DFT results

crystal; space group; system; theory; remark; result
Na2CaP2S6·8H2O; #15; F dopant on an O site, 8f site at (0.01, 0.04, 0.65), in equilibrium with the host's decomposition products; r2SCAN+rVV10 with HSE06 band edges; -; "energy of formation for net charge +1 with the electron chemical potential at the VBM -0.14 eV; energy of formation for net charge 0 with the electron chemical potential at the VBM 2.47 eV; energy of formation for net charge -1 with the electron chemical potential at the VBM 4.10 eV"
Ag6Mo10O33; #2; Sr dopant on an Ag site, 2i Wyckoff site with reduced coordinates (0.16, 0.48, 0.21); HSE06; further charges may be stable; "donor level (+/0) above Ev 2.65 eV; donor level (+/0) below Ec 0.47 eV"
monoclinic HfO2; P21/c; N on O's site next to S on O's site; r2SCAN; "N_O–S_O(+5) may not be converged; a level of N_O–S_O may be missing"; metastable transition level (5+/4+) above Ev 0.87 eV
GaN; -; Cd dopant on a Ga site adjacent to a Zn dopant on a Ga site; HSE06; shallow levels aren't counted; "upper limit of the stable charge-state range 0 e; minimum stable defect charge q -2 e"
In2S3; #141; In monovacancy, 8e site (0, 0.25, 0.2); HSE06; -; "transition level (3+/+) above Ev 0.92 eV; transition level (3+/+) below Ec 0.95 eV; transition level (+/3−) above Ev 1.24 eV; transition level (+/3−) below Ec 0.63 eV"
half-Heusler TiCoSb; -; Ti monovacancy; r2SCAN with HSE06 band edges; -; "E_ZPL (hole capture, initial charge -3) 0.94 eV; lattice relaxation energy for hole capture by the -3 charge state 0.17 eV; average vibrational quantum for hole capture by a center of charge -3 28 meV; lower bound on the Huang–Rhys factor S for hole capture in charge state -3 6.1; classical nonradiative hole-trapping barrier (defect charge -3 before capture) 0.88 eV; luminescence peak if a centre of charge -3 captures a hole radiatively 0.77 eV"
CaH2P2O7; #15; Na dopant on a Ca site; r2SCAN with HSE06 band edges; further charges may be stable; "acceptor level (0/−) above Ev 2.45 eV; acceptor level (0/−) below Ec 5.25 eV"
AlN; -; Y dopant on an Al site adjacent to interstitial N; HSE06; -; "metastable double acceptor level (−/2−) above Ev 5.49 eV; metastable double acceptor level (−/2−) below Ec 0.11 eV; metastable triple acceptor level (2−/3−) above Ev 4.17 eV; metastable triple acceptor level (2−/3−) below Ec 1.43 eV"
GaVO4; Cmcm; (010) surface, ending in half a plane of Ga over 2 O; r2SCAN; -; calculated surface gap 3.23 eV
inverse spinel NiAl2O4 (100) surface; #91; terminated by a half layer of Ni2O4, with NiAl3O4 beneath, from the bulk band edges; HSE06; -; VBM depth below vacuum 6.93 eV
InSbSe; #6; F dopant on a Se site, 1b lattice site, (x, y, z) = (0.08, 0.5, 0.81), growth limit where this defect forms most easily; r2SCAN+rVV10 with HSE06 band edges; -; "energy of formation for net charge +1 with the electron chemical potential at the VBM 0.60 eV; energy of formation for net charge 0 with the electron chemical potential at the VBM 1.61 eV; energy of formation for net charge -1 with the electron chemical potential at the VBM 2.32 eV"
C15 LaIr2 (111) surface; -; Ir-terminated, with La beneath and, on the other side, La-terminated, with 3 Ir beneath; r2SCAN; -; "averaged surface energy E_surf 1.78 J/m2; mean tensile surface stress averaged over in-plane directions 3.5 N/m"
C4H6N8S2; #14; C monovacancy, 4e site (0.4, 0.07, 0.14); r2SCAN+rVV10 with HSE06 band edges; -; "acceptor level (0/−) above Ev 3.57 eV; acceptor level (0/−) below Ec 0.99 eV; double acceptor level (−/2−) above Ev 4.00 eV; double acceptor level (−/2−) below Ec 0.56 eV"
C15 SrPd2 (100) surface; -; terminated by a half layer of Sr, with 2 Pd beneath; r2SCAN; -; surface energy per unit area 1.06 J/m2
LaNiPdSi2 (103) surface; #119; Pd-terminated, with Si beneath; r2SCAN; -; work function Φ 3.67 eV
β-Ga2O3; -; Mg dopant on a Ga site adjacent to interstitial Ga; HSE06; -; "association energy for Mg_Ga^- + Ga_i^3+ → (Mg_Ga-Ga_i)^2+ (positive if bound) 1.66 eV; association energy for Mg_Ga^- + Ga_i^+ → (Mg_Ga-Ga_i)^0 (positive if bound) 0.47 eV"
Cu4TiS4 (001) surface; #121; Cu-terminated, with 2 S beneath, from the bulk band edges; HSE06; -; VBM depth below vacuum 6.82 eV
SrMg4Ga2; Cmmm; (001) surface, ending in half a plane of SrMg2 over Mg2Ga2; r2SCAN; -; surface energy per unit area 0.93 J/m2
Pb2(SO4)F2; #15; Dy dopant on a Pb site, at the defect's most favorable μ limit; r2SCAN with HSE06 band edges; -; "energy of formation for net charge +1 with the electron chemical potential at the VBM -1.67 eV; energy of formation for net charge 0 with the electron chemical potential at the VBM 2.57 eV; energy of formation for net charge -1 with the electron chemical potential at the VBM 6.40 eV"
Nd3Si2S8Br (001) surface; #15; Si-terminated, with S beneath; r2SCAN; -; surface energy per unit area 0.58 J/m2
chalcostibite CuSbS2; Pnma; neutral Sb vacancy, Sb-rich; r2SCAN+rVV10; -; defect formation enthalpy ΔHf 1.55 eV
skutterudite Co2Ge3S3; -; -; r2SCAN; -; formation energy per atom -0.41 eV per atom
InCrF6 (11-20) surface; #148; F-terminated, with F and F beneath; r2SCAN+U; -; magnetic moment within the atomic spheres of the uppermost Cr atoms 2.26 μ_B
Ge2SeS; #160; neutral Ge monovacancy, Wyckoff position 3a at (0, 0, 0), Ge-rich limit; r2SCAN+rVV10; -; "unrelaxed defect formation energy 0.63 eV; ΔM_tot 0.0 μ_B"
CuAlGeSe4; I-4; (110) surface, ending in half a plane of AlSe2 over Se, from the bulk band edges; HSE06; -; EA 4.70 eV
Mg3PdAu2Ga3; P-62m; (11-21) surface, ending in half a plane of Pd over Ga and, on the other side, ending in half a plane of Pd over 2 Au; r2SCAN; -; "averaged surface energy E_surf 0.99 J/m2; mean tensile surface stress averaged over in-plane directions 1.2 N/m"
MgV2O6 (11-1) surface; #15; O-terminated, with V beneath, from the bulk band edges; r2SCAN; -; EA 5.65 eV
LiCuO; #139; C dopant on an O site, at the defect's most favorable μ limit; r2SCAN with HSE06 band edges; -; energy of defect formation with the Fermi level at the gap centre 7.55 eV
β-NaFeO2-type CdGeN2 (110) surface; -; CdN-terminated, with Cd beneath; r2SCAN; -; "perpendicular relaxation of the outermost cadmium atoms away from the slab's central plane 0.13 Å; perpendicular relaxation of the outermost nitrogen atoms away from the slab's central plane 0.14 Å"
Y5ScN6; #12; Mg dopant on an Y site, Wyckoff site 4g, x = 0, y = 0.34, z = 0; r2SCAN with HSE06 band edges; -; "acceptor level (0/−) above Ev 0.00 eV; acceptor level (0/−) below Ec 1.07 eV"
Ag2BeSnS4 (001) surface; #121; terminated by a half layer of Ag, with 2 S beneath, from the bulk band edges; r2SCAN; -; EA 4.03 eV
TiVO3 (10-11) surface; #161; terminated by a half layer of O, with O and Ti beneath, from the bulk band edges; r2SCAN+U; -; EA 4.11 eV